First-principles data

| Compound | System | Method | Remark | Electronic spin-state splitting E_quartet − E_doublet [eV] |
|---|---|---|---|---|
| gaseous RuCl2Br2⁺ | doublet, cation of: dibromodichlororuthenium | r2SCAN-D4//ωB97X-D3(BJ) | - | 0.14 |
| gaseous Mo(O)HCl⁻ | doublet, anion of: chlorohydridooxomolybdenum | ωB97M-V//ωB97X-D3(BJ) | - | 0.23 |
| gaseous WMe4⁻ | doublet, anion of: tetramethyltungsten | ωB97M-V//ωB97X-D3(BJ) | - | 0.30 |
| gaseous Rh(thd)⁻ | doublet, anion of: (2,2,6,6-tetramethyl-3,5-heptanedionato)rhodium | B2GP-PLYP-D3(BJ)//ωB97X-D3(BJ) | a ground state's spin is unsure | -0.13 |
| gaseous TaOBr⁻ | doublet, anion of: bromooxotantalum | B2GP-PLYP-D3(BJ)//ωB97X-D3(BJ) | - | 0.37 |
| gaseous NiCl2(NCMe)⁺ | doublet, cation of: (acetonitrile)dichloronickel | B2GP-PLYP-D3(BJ)//ωB97X-D3(BJ) | - | 0.17 |
| gaseous RhCl(CO)⁺ | doublet, cation of: carbonylchlororhodium | B2GP-PLYP-D3(BJ)//ωB97X-D3(BJ) | - | 0.41 |
| gaseous TaCl(OEt) | name: chloro(ethoxo)tantalum | r2SCAN-D4//ωB97X-D3(BJ) | a ground state's spin is unsure | -0.06 |
| gaseous RhCl2(OH)⁻ | doublet, anion of: dichloro(hydroxo)rhodium | PBE0-D3(BJ)//ωB97X-D3(BJ) | - | 0.32 |
| gaseous RuH4⁺ | doublet, rearranged, cation of: ruthenium tetrahydride | B2GP-PLYP-D3(BJ)//ωB97X-D3(BJ) | - | 0.04 |
| gaseous IrOCl3⁻ | doublet, anion of: trichlorooxoiridium | ωB97M-V//ωB97X-D3(BJ) | a ground state's spin is unsure | 0.08 |
| gaseous Rh(NMe2)2 | name: bis(dimethylamido)rhodium | r2SCAN-D4//ωB97X-D3(BJ) | - | 0.55 |